When the (110) surface of Pd9Te4 [P21/c] is calculated with DFT-r2SCAN, the E_surf is 0.72 J m⁻².
We ran vdW-DF-cx on AlGeTe [R-3m] and found that its crystal density is 4.50 g/cc and its formation energy with respect to competing phases is -28 meV/atom.
We ran the study of doping limits (r2SCAN+rVV10, against HSE06's band edges) on Ba7B4S13 [C2/c, no. 15] and found that its n-type dopability limit below the conduction-band minimum (CBM) is 0.36 eV, its p-type pinning energy relative to the VBM is 0.10 eV and its max(n-type doping limit below CBM, p-type doping limit above VBM) is 0.36 eV.
When Ba2In2O5 [Ima2, no. 46] is calculated with HSE06 with spin-orbit coupling where it matters, over all directions, the effective mass of electrons is 0.29 m_0.
When IrAl3 [P63/mmc] is calculated with DFT-r2SCAN, the formation enthalpy is -0.75 eV per atom.
We ran DFT-r2SCAN on the (20-1) facet of Rh16Pt7Ge [Cm, no. 8] and found that its E_surf is 2.29 J m⁻².
When Sb2AsSe2 [C2/m] is calculated with r2SCAN+D4, the bulk elastic modulus is 30 GPa.
We ran r2SCAN+rVV10 on the (011) facet of Ca3Ni2Ga9 [Immm, no. 71] (non-spin-polarized) and found that its work function Φ is 4.10 eV.
When SrGe3S4 [Pm] is calculated with r2SCAN+rVV10, the bulk elastic modulus is 44 GPa.
When La3Ag3Sb4 [I-43d] is calculated with DFT-HSE06, the calculated minimum direct band gap is 0.90 eV and the calculated band gap with SOC is 0.68 eV.
We ran DFT-r2SCAN on BaGa2O3S [Imm2, no. 44] and found that its self-trapped hole (STH) level above Ev is 1.65 eV, its energy gain upon hole self-trapping is 0.72 eV and its O-site self-trapped hole (STH) level above the valence band edge is 0.00 eV.
When V2Pd5Pt5 [C2/m] is calculated with r2SCAN+rVV10, the bulk elastic modulus is 226 GPa.
When the (10-1) facet of Fe3Al2Si3 [P-1, no. 2] (non-spin-polarized) is calculated with r2SCAN+rVV10, the E_surf is 2.29 J m⁻².
We ran r2SCAN+rVV10 on Ga4SnBi2Te [I-42m, no. 121] and found that its magnetic moment per atom is 0.00 Bohr magnetons per atom.
When ZrTa5C5 [C2/m] is calculated with DFT-r2SCAN, the crystal density is 13.03 g/cc, the formation energy with respect to competing phases is 41 meV/atom, the cohesive energy of the solid is 8.34 eV per atom and the DOS at the Fermi level is 0.29 per eV per atom.
When HoNi4Zn8 [I4/mmm, no. 139] is calculated with DFT-r2SCAN, the average volume per atom is 13.6 Å³/atom.
When ZnBiSb [C2/m, no. 12] is calculated with DFT-r2SCAN, the calculated energy band gap is 0.00 eV.
When a H_i center in Ga4GeSb2Se [I-42m, no. 121] is calculated with r2SCAN, against HSE06's band edges, the depth of the donor charge transition level from the CBM is 0.03 eV, the deepest defect transition level, from the nearer of the VBM and CBM is 0.03 eV, the energy of the defect's acceptor level (E_VBM = 0) is 0.63 eV and the defect formation energy of interstitial hydrogen in the +1 charge state for EF at the top of the valence band is 1.07 eV.
We ran DFT-r2SCAN on the (10-1) facet of Ni2InGe [P21/m, no. 11] (non-spin-polarized) and found that its E_surf is 1.19 J m⁻².
When ScHf2Ir3 [P4/mmm, no. 123] is calculated with DFT-r2SCAN, the average surface energy γ_avg of the Wulff particle is 1.65 J m⁻², the equilibrium morphology flatness is 1.08, the Wulff shape elongation is 1, the ECS sphericity is 0.91 and the formation energy of a 5 nm nanoparticle is -0.790 eV per atom.
When the (001) facet of Nb5V2 [I4/mmm, no. 139] is calculated with DFT-r2SCAN, the E_surf is 2.53 J m⁻².
When NaCuSe [P4/nmm, no. 129] is calculated with r2SCAN+rVV10, the magnetic moment per atom is 0.00 Bohr magnetons per atom.
When the (10-11) surface of LiSrP [P63/mmc] is calculated with DFT-r2SCAN, the E_surf is 0.75 J m⁻².
When SrMg9Au2 [I41/amd, no. 141] is calculated with DFT-r2SCAN, the formation enthalpy is -0.31 eV per atom.
We ran r2SCAN+rVV10 on La5AuTe4 [I4/m, no. 87] and found that its crystal density is 7.04 g/cc, its formation energy with respect to competing phases is 8 meV/atom, its cohesive energy of the solid is 5.14 eV per atom and its DOS at the Fermi level is 0.41 per eV per atom.
We ran DFT-r2SCAN on Sr23SnNb4O32 [Cm, no. 8] and found that its average volume per atom is 17.4 Å³/atom.
We ran r2SCAN+rVV10 on Sc4BiS2 [P63/mmc, no. 194] and found that its formation enthalpy is -1.42 eV per atom.
We ran r2SCAN+rVV10 on KWSbO6 [Ima2] and found that its average volume per atom is 15.1 Å³/atom.
We ran r2SCAN+rVV10 on KAgSn [I4/mmm] and found that its magnetic moment per atom is 0.00 Bohr magnetons per atom.
When Ba16NiSc7Mo8O48 [Fmmm] is calculated with r2SCAN+U, the largest atomic magnetic moment is 1.73 μB, the magnetization is 0.00 T and the energy gain of the FM state over the most stable alternative spin configuration is -6 meV per magnetic atom.
When K4UO5 [P-1, no. 2] is calculated with DFT-HSE06, the calculated energy band gap is 4.05 eV.
When wadsleyite (Mg2SiO4) is calculated with r2SCAN+rVV10, the bulk elastic modulus is 176 GPa. In experiments on it, the bulk modulus is 174 GPa (β, 298 K).